Computed values

Calculations on tetragonal Rh4Zn3Al [No. 139] with HSE06 yield a calculated band gap Eg of 0.00 eV.